Simulation summary

compound  space group  case  method  remark  principal component of A(¹⁷O) with the smallest absolute value [MHz]  intermediate-magnitude principal value of the ¹⁷O hyperfine tensor [MHz]  principal component of A(¹⁷O) with the largest absolute value [MHz]  core correction A1c to the ¹⁷O Fermi-contact hyperfine coupling [MHz]
monoclinic HfO2  P21/c  In on Hf's site next to Ti on Hf's site, charge 0, spin 1/2, about C1 symmetry, nucleus: O with 1 Ti at 2.05 Å, 1 Hf at 2.21 Å and 1 In at 2.34 Å, with the most spin  HSE  a lower, rearranged state exists  77.6  79.0  -298  108